Formula & Symmetry & Case & Functional & Remark & Result \\
\hline
gas-phase dissociation i-C3F7CN → CF3CFCN + CF3 & - & parent molecule: heptafluoroisobutyronitrile & B2GP-PLYP-D3(BJ)//ωB97X-D3(BJ) & not checked against measurements & bond dissociation energy D_0 3.37 eV \\
Re (single atom) / free-standing pristine 1L 1T-PtS$_2$ & - & transition state for permeation through the layer & r2SCAN+rVV10 & - & out-of-plane distance from the centre plane of the sheet 0.49 Å; Bader charge on the Re atom 1.20 e; minimum Re–S distance 2.21 Å; minimum Re–Pt distance 2.55 Å; distortion energy of the sheet 7.08 eV \\
4-atom Pd nanocluster on ML h-BN & - & most stable structure located, not reacted with the substrate & r2SCAN+rVV10 in VASP & this method missed its lab check & cluster binding energy per atom with respect to atoms in vacuum (> 0 if bound) 2.33 eV \\
amorphous InGaZnO4 & - & In atom (with a share of the trapped electrons; neighbours O at 2.12, 2.14 and 2.17 Å; nearest metal Zn at 2.62 Å; 2.55 Å from the defect) at interstitial H (charge -1; as a hydroxyl; nearest metals In at 2.6 Å, Zn at 2.6 Å, Ga at 2.7 Å, Ga at 2.8 Å and In at 3.0 Å) & LAK ΔSCF on r2SCAN geometries & not checked against measurements; a learned potential made the glass; metals trap two of the electrons, and in HSE06 such forms are almost never as stable as charge +1; includes a lasting rearrangement of the glass; without the cell's charged background, about 0.2 eV higher per unit of positive charge & ΔE$_B$(In 3d) with respect to the pristine-film In average -0.31 eV \\
gaseous RhCl2 & - & name: rhodium dichloride & B2GP-PLYP-D3(BJ)//ωB97X-D3(BJ) & not checked against measurements; a ground state's spin is unsure & adiabatic ionization energy 9.91 eV \\
Rh_i in amorphous HfSiO$_4$ & - & in charge state 0, mean value across supercells & PBEsol on r2SCAN geometries & not checked against measurements; a learned potential made the glass; a lower path may be missing & barrier to diffuse 10 Å from its lowest-energy site 1.41 eV \\
zircon-type hafnium silicate & - & v$_{\mathrm{O}}$–v$_{\mathrm{O}}$, charge -1, spin 1/2, about C1 symmetry, nucleus: O with 1 Si at 1.62 Å and 2 Hf at 2.23 to 2.27 Å, 2.27 Å from the atom with the most spin & HSE06 & this charge is never the stable one & ¹⁷O A$_{iso}$ -20.0 MHz; anisotropic ¹⁷O hyperfine coupling constant b (A∥ = a + 2b) -1.59 MHz; nuclear quadrupole coupling constant of ¹⁷O 2.98 MHz; asymmetry parameter η 0.80; N↑ − N↓ in the atom's Voronoi cell 0.024 electrons; PAW-sphere s spin population of the atom 0.002 electrons \\
alpha-alumina & - & As$_{\mathrm{Al}}$ defect, q = +2, defect density 1×10²⁰ cm⁻³, without phonon-carrier scattering, orientational average & PBEsol (partly with r2SCAN force constants) + T-matrix and Boltzmann transport & the same calculation in r2SCAN missed its lab check on dopants that give free carriers; the defect's scattering is probably a little low & lattice thermal conductivity at 300 K with a boundary scattering length of 20 nm 11.0 W m-1 K-1; lattice thermal conductivity at 300 K with a boundary scattering length of 100 nm 17.5 W m-1 K-1; lattice thermal conductivity at 300 K with a boundary scattering length of 1000 nm 25.5 W m-1 K-1 \\
pair of (001) TiN electrodes separated by amorphous HfO$_2$ and amorphous SiO$_2$ (stack enriched in O by 1.7 atoms/nm²) & - & O atom (bonded to 3 Hf at 2.05 to 2.25 Å; 2.9 Å from the defect's centre; 4.3 Å into the amorphous HfO2 from the electrode's outer plane) at interstitial O (2.0 Å into the amorphous HfO2 from the electrode's outer plane) in a stack & PBEsol ΔSCF on r2SCAN geometries & atoms' shifts narrowly missed their lab check; one small model of the interface; includes a wider rearrangement of the stack; atoms move off their sites & O 1s core-level shift (CLS) referenced to the same atom in the defect-free cell -0.18 eV; initial-state contribution to the O 1s core-level shift relative to the same atom without the defect -0.45 eV; final-state contribution to the O 1s core-level shift relative to the same atom without the defect 0.27 eV \\
amorphous hydrogenated silicon nitride (SiN:H) with 20 atomic percent hydrogen (simulation cell Si$_{44}$N$_{62}$H$_{26}$) & - & reaction Si-H + HF → Si-F + H2 of one molecule with one Si-H bond, one 1.48 Å bond chosen for a low-energy saddle point, first shell of the attacked Si: H at 1.48 Å and N at 1.71, 1.76 and 1.79 Å, first shell of the leaving H: 1 Si & transition-state theory on r2SCAN+rVV10 & not checked against measurements; the glass is a bond-switching model; other bonds change too; may be several orders of magnitude too high; the highest of 2 saddles; a higher saddle may lie on the way; no tunnelling or back reaction & base-10 logarithm of the unimolecular rate constant in s⁻¹ for reaction of the pre-reactive complex at 25 °C -16.0; log10 per-bond rate (s⁻¹, equilibrated with 1 bar of gas, 25 °C) -16.0 \\
polar Pca2₁ phase of ZrO$_2$ with 3.12 cat.% Ca and compensating vacancies on 1.56% of O sites & - & (111)-oriented film at +2% epitaxial strain, biaxial, one Zr$_{31}$CaO$_{63}$ special quasirandom structure, uniform switching through the Pbcm phase, oxygen ions passing through the cation planes & PBEsol & the same calculation in r2SCAN+rVV10 missed its lab check; real films switch at far lower fields & theoretical intrinsic coercivity from the steepest slope of the polarization-reversal path, forward 16.2 MV/cm; intrinsic coercive field for backward switching, from the steepest slope of the energy path 15.1 MV/cm \\
α-cristobalite SiO$_2$(101) surface with 4.9 single silanol groups per nm² & - & C atom (in C3H8ClOSi; bonded to 3 H and C) of the adsorbed product of the step O-Si(nPr)Cl2* + H2O → O-Si(nPr)Cl(OH)* + HCl (earlier: Si(nPr)Cl3 binds at O-H and loses Cl as HCl), adsorbate coverage of 0.61 per nm² & r2SCAN on r2SCAN+rVV10 geometries & the product may have lower forms & Bader atomic charge q(C) in the electronic ground state 0.05 e; Bader charge of C with the core hole (hole charge included) -1.10 e; Bader electron gain ΔN of the adsorbate in response to core ionization (overestimates the transferred charge) 0.05 \\
Pt(111) bearing 5.6 terrace Cl per nm² & - & etch step *PtCl2 + *Cl → PtCl3(g) (the Pt is an adatom, and takes Cl from the terrace), 1.07 nm² slab cell & RPBE//r2SCAN+rVV10 & not checked against measurements; its electronic state is in doubt; the open-shell product is less sure & maximum energy climb along the path through desorption, from any state to a later one 1.80 eV \\
m-zirconia & - & O$_{\mathrm{i}}$–Cl$_{\mathrm{O}}$, charge-state-specific ground-state geometry & HSE06 & not checked against measurements & minimum principal component of the elastic dipole tensor, charge state -1, Fermi level at the valence band maximum (positive for expansion) 1.8 eV; middle eigenvalue of the elastic dipole tensor, charge state -1, E$_F$ at the valence band maximum (positive for lattice expansion) 12.5 eV; highest elastic dipole principal value for the defect with charge -1, Fermi level at the top of the valence band (expansion positive) 18.9 eV \\
substitutional Cu at the Al site of the Σ5 (310)[001] symmetric tilt grain boundary in CsCl-type NiAl & - & Γ = 1/0.78 atoms/nm² & r²SCAN & not checked against measurements; the host has moments that may be an artifact & effect of solute on work of separation, per solute atom, Rice-Wang (positive = cohesion-enhancing, negative = embrittling), without solute rearrangement to other surface sites 0.57 eV; change in ideal work of separation per area, solute remaining where cleavage leaves it 0.12 J/m²; solute segregation energy to the free surface of NiAl, substitutional bulk reference, no migration to another surface site after cleavage (negative favours segregation) 0.05 eV \\
Pca2_1 Hf$_{0.5}$Zr$_{0.5}$O$_2$:(Al,Ga) with 3.12% Al and 3.12% Ga on the cation sublattice and 1.56% charge-compensating V_O on the O sublattice & - & zero pressure, one Hf$_{15}$Zr$_{15}$AlGaO$_{63}$ SQS & r2SCAN+rVV10 & - & average clamped static dielectric constant 24.8; static relative permittivity ε$_r$ along the long axis a at constant strain 20.4; static relative permittivity ε$_r$ along the b axis at constant strain 25.4; ε$_{cc}$(0) at fixed strain, c being the polar axis 28.7 \\
amorphous In-Ga mixed oxide with a molar In-to-Ga ratio of 1:5 & - & O atom (bonded to 1 In and 2 Ga; 3.36 Å from the defect) at interstitial H (charge -1; as H on metal; nearest metals Ga at 1.5 Å, Ga at 2.8 Å, Ga at 3.1 Å, Ga at 3.3 Å and In at 3.4 Å) & r²SCAN & not checked against measurements; a learned potential made the glass; usually not the lowest form at this charge; without the cell's charged background, about 0.2 eV higher per unit of positive charge; with the core hole its sign may differ & O 1s binding energy shift in the initial-state approximation, relative to the O mean in the pristine film -0.35 eV; O 1s binding energy shift in the initial-state approximation, relative to the same atom without the defect -0.10 eV \\
lone Ir adatom at a step of Cu(100) whose edge runs along a close-packed row & - & - & transition-state theory on PBEsol with r2SCAN+rVV10's prefactor & the same calculation in r2SCAN+rVV10 missed its lab check on barriers; the adatom is metastable, as it's lower once it enters or rearranges the surface & hopping rate per path for step descent at 25 °C 1e-22 s⁻¹; hopping rate per path for step descent at 100 °C 9e-16 s⁻¹; hopping rate per path for step descent at 250 °C 7.6e-08 s⁻¹; hopping rate per path for step descent at 400 °C 0.0019 s⁻¹ \\
LaIr2 & Fd-3m & r2SCAN structure & HSE06 & - & Fermi velocity averaged over the Fermi surface 5.21 ×10⁵ m/s \\
AlMo$_3$ & Pm$\bar{3}$n, #223 & interstitial F diffusion, exposed to F$_2$ at 1 bar, extrapolated from infinite dilution, ignoring compound formation & PBEsol + harmonic transition-state theory on rescaled r2SCAN geometries and vibrations & not checked against measurements & log10 permeability in atoms/(m·s) at 100 °C -3.7; log10 permeability in atoms/(m·s) at 400 °C 5.9; log10 permeability in atoms/(m·s) at 800 °C 10.5 \\
amorphous indium gallium zinc oxide with an atomic ratio of In:Ga:Zn = 1:3:2 & - & Ga atom (bonded to 4 O; 3.42 Å from the defect) at interstitial H (charge -1; as H on metal; nearest metals Ga at 1.6 Å, Ga at 2.5 Å, Zn at 2.8 Å, Zn at 2.9 Å and Zn at 3.4 Å) & r²SCAN & such values missed their lab check; a learned potential made the glass; usually not the lowest form at this charge; includes a lasting rearrangement of the glass & ⁷¹Ga quadrupole coupling constant (C_Q) -8.8 MHz; electric field gradient asymmetry parameter 0.72 \\
cleavage of the Si–C bond in Si(CH$_3$)$_2$(OH)-CH$_3$, a molecular model of low-k organosilicate glass, by the OH⁻ ion in water & - & 3 additional explicit water molecules, 1 M etchant, direct pathway without adduct formation & ωB97M-V/SMD//B3LYP-D4 & this method missed its lab check; B3LYP-D4 and ωB97M-V disagree, so the saddle may be misplaced & Gibbs free energy of activation ΔG‡ at 25 °C for the greatest climb from the reactants or any previously reached minimum 145.1 kJ mol⁻¹; base-10 logarithm of the per-bond Eyring rate in s⁻¹ at 25 °C and an etchant concentration of 1 mol L⁻¹ -12.6; log_10 of the per-bond second-order Eyring rate constant (M⁻¹ s⁻¹) at 25 °C in the dilute limit -12.6 \\
Ge in place of Al at the 180° domain wall on (21-30) in wurtzite AlN & - & an IDB* with a kink every 2½ cells, whose step moves those kinks, charge +1, one defect per 82 Å² of wall & HSE06 on r2SCAN+rVV10 geometries & not checked against measurements; uncorrected for its images' field, which can attract the wall & domain-wall binding energy of the defect (positive = bound) 0.012 eV; magnitude of the defect energy difference between the two domains 0.000 eV \\
Co (cobalt) & P6$_3$/mmc, #194 & (0001) cleavage with Sn replacing Co atoms at the fracture plane, 1 Sn per 4 primitive in-plane unit cells (planar density 4.78 × 10¹⁴ cm⁻²), electrically neutral cell, fracture plane between layers initially 1.98 Å apart & PBEsol & - & largest site magnetic moment with the two halves pulled rigidly apart by 0.25 Å 1.72 μ_B; largest site magnetic moment with the two halves pulled rigidly apart by 0.45 Å 1.75 μ_B; largest site magnetic moment with the two halves pulled rigidly apart by 0.51 Å 1.76 μ_B; largest site magnetic moment with the two halves pulled rigidly apart by 0.65 Å 1.77 μ_B; largest site magnetic moment with the two halves pulled rigidly apart by 0.9 Å 1.78 μ_B; largest site magnetic moment with the two halves pulled rigidly apart by 1.4 Å 1.79 μ_B \\
Ru (0001), bare & - & reaction Hf(NMe2)4 → C8H23HfN4* + H* (by C-H scission; Hf(NMe2)4 = tetrakis(dimethylamido)hafnium) at a full inhibitor layer of 2,2,6,6-tetramethyl-3,5-heptanedione (enol) (bound by Hthd → C11H19O2* + ½ H2; 1.9 per nm²), less one molecule per cell,, A = 1.57 nm², P = 10 Pa & transition-state theory on optB88-vdW//r2SCAN+rVV10 & not checked against measurements; with estimated vibrations & Arrhenius activation energy of the reaction from the adsorbed state at 250 °C 0.45 eV; decadic logarithm of the rate coefficient in s⁻¹ for reaction out of the adsorbed state at 250 °C 8.8; log10 of the reverse rate constant in s⁻¹ at 250 °C 9.2; log10 of the reaction probability at 250 °C -0.7 \\
Cl transfer from adsorbed SiBr$_2$Cl$_2$ to the Mo/Si-terminated tetragonal MoSi$_2$(110) surface to give SiBr$_2$Cl* and Cl* & - & - & harmonic transition-state theory on optB88-vdW//rev-vdW-DF2 & the same calculation in rev-vdW-DF2 missed its lab check on barriers; the barrier may be too low, as DFT didn't follow the whole path & lg(k$_{fwd}$/s⁻¹) at 200 °C 8.8; lg(k$_{fwd}$/s⁻¹) at 300 °C 9.4; lg(k$_{fwd}$/s⁻¹) at 400 °C 9.9; log10 of the reverse rate coefficient in s⁻¹ per surface site at 300 °C, for unit coverages of the reacting species 4.2; log10 of the reactive sticking probability at 300 °C 0.0 \\
Mo(110), with half a layer of O in threefold hollows (2×1) & - & O atom (in C5MoO5; bonded to C, and to Mo of the surface; O-C 1.25 Å, O-surface Mo 2.17 Å) of reacted Mo(CO)6 (split into C5MoO5 (on Mo and O) and CO (on Mo)), coverage 0.89 per nm² & PBEsol ΔSCF on r2SCAN+rVV10 geometries & its lab check passed, but had no case like this; other products may be lower & E$_B$(O 1s) (E$_F$ = 0, calibrated to one experimental line) 531.09 eV \\
amorphous indium gallium zinc oxide with an atomic ratio of In:Ga:Zn = 2:2:1 & - & O atom (bonded to 2 In and 1 Ga at 1.86 to 2.15 Å), sample 1, generated by quenching, no defect introduced & HSE06 on r2SCAN geometries & such values missed their lab check; a learned potential made the glass & ¹⁷O NMR quadrupolar coupling parameter C_Q 2.95 MHz \\
Al/Nb co-doped orthorhombic Pbcn HfO$_2$ with 12.5% Al and 12.5% Nb on the cation sites & - & zero pressure, one Hf$_{24}$Al$_4$Nb$_4$O$_{64}$ SQS & LDA & not checked against measurements & computed E$_g$ (counting any defect levels) 3.3 eV \\
cyclo[CH(SiI$_3$)CHCHCHCH]* ⟶ cyclo[CH(SiI$_2$)CHCHCHCH]* + I* on TaSi$_2$(10$\bar{1}$2) with Si termination & - & - & RPBE//rev-vdW-DF2 & not checked against measurements; the surface itself rearranges & reaction energy relative to isolated adsorbed species, without coadsorbate interactions -0.80 eV \\
an isolated pair of neutral Y and Hf atoms & - & lowest electronic state found, relative to the separate atoms & scalar-relativistic MP2 & not checked against measurements & pair interaction energy at an interatomic distance of 0.9 Å 350.5 eV; pair interaction energy at an interatomic distance of 1 Å 217.8 eV \\
the reaction cyclo[CCHCHCHCH]* → cyclo[CCCHCHCH]* + H* on Al-terminated RuAl(100) & - & - & harmonic transition-state theory on r2SCAN+rVV10//rev-vdW-DF2 & the same calculation in rev-vdW-DF2 missed its lab check on barriers & lg(k$_{fwd}$/s⁻¹) at 200 °C -2.9; lg(k$_{fwd}$/s⁻¹) at 300 °C -0.2; lg(k$_{fwd}$/s⁻¹) at 400 °C 1.7; log10 of the reverse rate coefficient in s⁻¹ per surface site at 300 °C, for unit coverages of the reacting species -0.5 \\